Calculations on S substituting for N (next to 5 Nb and 1 Ta) in TaNb2N3 [Pmn21] (8.33% S) with DFT-r2SCAN yield an a-axis length of 2.983 Å, a b lattice parameter of 8.744 Å, a c of 5.168 Å, an average distance from the dopant site to its 6 nearest neighbors of 2.343 Å and a ΔV_atom/V_atom of 3.564 %.

With PBE+D3(BJ), we obtain for Pt3TeSe5 [Cm] an a-axis length of 11.80 Å, a b lattice parameter of 3.819 Å and a c of 8.244 Å.

Calculations on arsenic replacing germanium (AsGe) (site 2 of 3) in Si2CGe [P3m1] (on 1 of 9 sublattice sites) with DFT-PBEsol yield an a-axis length of 3.419 Å, a c of 17.80 Å, an average distance from the dopant site to its 4 nearest neighbors of 2.326 Å and a ΔV_atom/V_atom of 0.836 %.

Calculations on Pt4GeSi3 [Pmc2_1] with DFT-PBE yield an a-axis length of 3.648 Å, a b lattice parameter of 12.12 Å and a c of 5.706 Å.

Calculations on magnesium replacing zinc (MgZn) in defect chalcopyrite ZnIn2Se4 (+0.75% biaxial strain in the (001) plane, 1/5 doping) with DFT-PBEsol yield an a-axis length of 5.718 Å, a c of 11.48 Å, an average distance from the dopant site to its 4 nearest neighbors of 2.579 Å and a ΔV_atom/V_atom of 0.617 %.

Calculations on sulfur replacing phosphorus (SP) in In6P3SbAs2 [P31m] (on 1 of 9 sublattice sites) with DFT-PBEsol yield an a-axis length of 7.447 Å, a c of 6.988 Å, an average distance from the dopant site to its 4 nearest neighbors of 2.673 Å and a ΔV_atom/V_atom of 0.735 %.

With DFT-PBE, we obtain for MgHgF4 [Cmmm] (under -0.8% of biaxial strain in the (100) plane ({110} on the underlying tetragonal axes)) an a-axis length of 7.213 Å, a b lattice parameter of 7.229 Å and a c of 3.274 Å.

Calculations on phosphorus replacing carbon (PC) in Y3C2I [P-3m1] (on 1 of 8 sublattice sites) with DFT-r2SCAN yield an a-axis length of 3.788 Å, a c of 10.42 Å, an average distance from the dopant site to its 6 nearest neighbors of 2.713 Å and a ΔV_atom/V_atom of 2.735 %.